{"compound": "monoclinic MgZn3F8", "space_group": "Cm, monoclinic", "system": "(010)-oriented surface, top layer MgZn3F8, then MgZn3F8, from the bulk band edges", "method": "DFT-r2SCAN", "E_vac − E_CBM [eV]": 3.23}
{"compound": "Ta2NiTeSe4", "space_group": "Cmcm", "method": "r2SCAN+rVV10", "exfoliation energy per unit area [meV/Å^2]": 19.3, "energy cost per atom of exfoliating a layer [meV per atom]": 67, "exfoliation energy relative to a lower-energy bulk stacking [meV/Å^2]": 20.2, "monolayer density of states at the Fermi level [per eV per atom]": 0.25, "energy overlap between the valence and conduction bands of a single layer [eV]": 0.12}